non-crystalline Ga2O3, Ga atom (bonded to 4 O at 1.79 to 1.93 Å) (the higher in coupling of 2 such), melt-quench model no. 6, without defects
functional: r²SCAN with semicore states
remark: such values missed their lab check; a learned potential made the glass
⁷¹Ga quadrupolar coupling constant C_Q: 23.0 MHz

a-GaZnO (Ga:Zn = 2:1), Ga atom (bonded to 4 O; 3.37 Å from the defect) at interstitial H (charge -1; as H on metal; nearest metals Zn at 1.7 Å, Ga at 1.7 Å, Ga at 2.8 Å, Ga at 3.0 Å and Ga at 3.4 Å)
functional: r2SCAN meta-GGA
remark: such values missed their lab check; a learned potential made the glass; usually not the lowest form at this charge
⁷¹Ga quadrupolar coupling constant C_Q: 7.3 MHz
quadrupolar asymmetry parameter ηQ: 0.68

a-GaZnO (Ga:Zn = 1:1), Ga atom (neighbours O at 1.84, 1.90 and 1.90 Å; H at 1.59 Å; nearest metal Ga at 2.95 Å; 1.59 Å from the defect) at an O vacancy holding one H (charge +1; as H on metal; the missing O was bonded to 1 Ga and 3 Zn; nearest metals Ga at 1.9 Å, Zn at 2.1 Å, Zn at 2.7 Å, Ga at 2.8 Å and Zn at 3.1 Å)
functional: LAK on r²SCAN geometries
remark: such values missed their lab check; a learned potential made the glass
⁷¹Ga quadrupolar coupling constant C_Q: 15.9 MHz
quadrupolar asymmetry parameter ηQ: 0.57

amorphous In-Ga oxide (In:Ga = 1:5), Ga atom (bonded to 4 O at 1.83 to 1.88 Å), defect-free, quenched sample 7
functional: LAK on r²SCAN geometries
remark: such values missed their lab check; a learned potential made the glass; the sign means little, as η is near 1
⁷¹Ga quadrupolar coupling constant C_Q: -7.6 MHz